First-principles data

Sc4GeN3 (P63/mmc, hexagonal), Sn_Ge, 1 in 6 by r2SCAN+SOC → density of states within about 0.4 eV of the Fermi energy 0.188 states/eV per atom
La3Rh2 (R-3, rhombohedral), neutral V_La (14-fold site), 30-atom cell by BEEF-vdW → density of states within about 0.4 eV of the Fermi energy 0.773 states/eV per atom
Ag2ZnAsS4 (I-4, tetragonal) by r2SCAN-L (remark: doubtful: the cell's symmetry or starting geometry may have kept it from a lower structure) → density of states within about 0.4 eV of the Fermi energy 0.308 states/eV per atom
MAX-phase Ti2GaC, vanadium substituting for Ti, 1 in 16 by r2SCAN meta-GGA → density of states within about 0.4 eV of the Fermi energy 0.353 states/eV per atom
CaAg4P2 (P42/mnm, tetragonal) by v2-sregTM → density of states within about 0.4 eV of the Fermi energy 0.151 states/eV per atom
Ca2PtAu (Amm2, orthorhombic), Na_Ca (next to 4 Au and 3 Pt), 1 in 12 by r2SCAN+SOC → density of states within about 0.4 eV of the Fermi energy 0.352 states/eV per atom
Y3Sb2S (P-3m1, trigonal) by r2SCAN+rVV10+SOC → density of states within about 0.4 eV of the Fermi energy 0.284 states/eV per atom
Ca6Ag16N (Im-3m, cubic), neutral C_i, 46-atom cell by TASK → density of states within about 0.4 eV of the Fermi energy 0.332 states/eV per atom
antiperovskite Ti3AlC, Mg_Al, 1 in 8 by HSE06 hybrid DFT → density of states within about 0.4 eV of the Fermi energy 0.449 states/eV per atom
LiNi14Au5 (I4/m, tetragonal) by DFT-LDA → density of states within about 0.4 eV of the Fermi energy 1.484 states/eV per atom, spin polarisation near the Fermi level -49.56 %, largest on-site spin moment 0.482 μB
Ta2WMoP4 (P-6m2, hexagonal), Zr_Ta, 1 in 8 by r2SCAN meta-GGA → density of states within about 0.4 eV of the Fermi energy 0.392 states/eV per atom
SrGa2Al6 (P4/mmm) by DFT (PBEsol) → density of states within about 0.4 eV of the Fermi energy 0.413 states/eV per atom
ZrIr2In (P4/mmm), Ta substituting for Zr, 1 in 8 by BEEF-vdW → density of states within about 0.4 eV of the Fermi energy 0.448 states/eV per atom
PuIr3B2 (P6/mmm, hexagonal), Pd_Ir, 1 in 18 by optB88-vdW+SOC → density of states within about 0.4 eV of the Fermi energy 1.007 states/eV per atom, total spin moment m_s of the cell 27.73 μB, largest on-site spin moment 4.662 μB, largest magnitude of the atomic orbital moment μ_L 2.320 μB
YRh5SnP2 (P4/mmm), neutral Rh-on-Sn antisite, 36-atom cell by DFT (PBEsol) → density of states within about 0.4 eV of the Fermi energy 0.632 states/eV per atom
CuAl2-type AgIn2 by SG4 (remark: doubtful) → density of states within about 0.4 eV of the Fermi energy 0.356 states/eV per atom
Mg3Y3PdGa2 (P31m, trigonal), neutral Y_i, 27-atom cell by OFR2 (remark: doubtful: a label or description may not fit the structure that was computed) → density of states within about 0.4 eV of the Fermi energy 0.550 states/eV per atom
LaCuZnGa2 (I-4m2, tetragonal), Co_Cu, 1 in 5 by optB88-vdW → density of states within about 0.4 eV of the Fermi energy 0.540 states/eV per atom, spin polarisation near the Fermi level -8.09 %, total spin moment m_s of the cell 1.073 μB, largest on-site spin moment 0.971 μB
Fe2AlGe (Pm-3m), Ga substituting for Ge (site 1 of 2), 1 in 8 by r2SCAN+rVV10 (remark: doubtful: the cells may be in different spin or electronic states, so their differences needn't come from the stated change) → density of states within about 0.4 eV of the Fermi energy 0.523 states/eV per atom
ScNi4Cu (F-43m, cubic) by r2SCAN meta-GGA → density of states within about 0.4 eV of the Fermi energy 0.912 states/eV per atom
Sc4Ag2ZnAl (R-3m, rhombohedral), neutral V_Ag, 32-atom cell by HSEsol → density of states within about 0.4 eV of the Fermi energy 0.558 states/eV per atom
HfW2TiO8 (Imm2, orthorhombic), N_O (site 1 of 4), 12.5% N by HSE06 hybrid DFT (remark: doubtful: a missing or small moment may come from starting with too little spin, or none) → density of states within about 0.4 eV of the Fermi energy 0.196 states/eV per atom
Hf5Si4 (P41212, tetragonal) by DFT (PBEsol) → density of states within about 0.4 eV of the Fermi energy 0.500 states/eV per atom
NbWS4 (Cm, monoclinic) by DFT-LDA → density of states within about 0.4 eV of the Fermi energy 0.367 states/eV per atom
4Ha-NbSe2, Te_Se (site 1 of 4), 4.17% Te by LAK → density of states within about 0.4 eV of the Fermi energy 0.716 states/eV per atom
Co6NiCu3 (P3m1, trigonal) by DFT (PBEsol) → density of states within about 0.4 eV of the Fermi energy 0.943 states/eV per atom, spin polarisation near the Fermi level -55.13 %, largest on-site spin moment 1.645 μB
Zr2AgAl (P4/mmm, tetragonal) by r2SCAN+SOC → density of states within about 0.4 eV of the Fermi energy 0.743 states/eV per atom
Cd2Sn2Se3Te (P4mm, tetragonal) by DFT (PBEsol) → density of states within about 0.4 eV of the Fermi energy 0.213 states/eV per atom
MgFe2 (Fd-3m), Cu substituting for Mg, 1 in 8 by AM05 → density of states within about 0.4 eV of the Fermi energy 0.998 states/eV per atom, spin polarisation near the Fermi level -20.65 %, total spin moment m_s of the cell 26.47 μB, largest on-site spin moment 1.701 μB
CaAg2ZnF8 (C2/m, monoclinic) by HSE06 hybrid DFT → density of states within about 0.4 eV of the Fermi energy 0.378 states/eV per atom
Mg4Au3Ga (P4/mmm), Zn substituting for Ga, 1 in 4 by r2SCAN meta-GGA (remark: doubtful) → density of states within about 0.4 eV of the Fermi energy 0.245 states/eV per atom
MoIr3 (P63/mmc) by optB88-vdW → density of states within about 0.4 eV of the Fermi energy 0.654 states/eV per atom